Crystal & Theory & Remark & Result \\
\hline
a-HfO2 covered by crystalline W3TaN4, with 7 O/nm² at the interface & r²SCAN & a learned potential made the glass; this method failed its lab check & Φm,eff 5.070 eV \\
TiSe2/1L-PdS2 contact & r2SCAN+rVV10 & - & work of separation without relaxation 0.280 J/m2; interfacial separation d_int 3.161 angstrom; work function Φ of the contact 5.458 eV; change in E_vac after adding the 2D layer -0.145 eV \\
tetragonal FePt(101)/tetragonal MgF2(101) & r2SCAN+rVV10 with HSE06 band edges & this method failed a lab check: a barrier's change between two metals on one substrate & n-type SBH 3.38 eV; p-type SBH 6.26 eV \\
crystalline Mo3Cd on amorphous ZrO2 with 4.5 O/nm² between them & r2SCAN with HSE06 band edges & a learned potential made the glass; doubtful & p-type SBH 3.611 eV \\
a-HfO2 covered by crystalline Ti3NbC4, with 2 O/nm² at the interface & r²SCAN & a learned potential made the glass & separated-electrode WF 4.718 eV; ideal work of separation with unrelaxed surfaces 3.304 J/m2 \\
Al0.5Ga0.5As/Ge on Ge(110) & HSE06 with spin–orbit coupling & this method failed a lab check: barrier for electrons & conduction-band edge of Ge above that of Al0.5Ga0.5As -0.311 eV \\
α-CaF2(111)/1L-GaSe & r2SCAN+rVV10 & this method missed its lab check & film ε∞,zz (z along the surface normal) 2.21 \\
hexagonal YCuO2(11-20)/orthorhombic Sr2In2O5(100) & r2SCAN+rVV10 with HSE06 band edges & - & valence-band edge of YCuO2 above that of Sr2In2O5 -0.35 eV; conduction-band edge of YCuO2 above that of Sr2In2O5 1.28 eV \\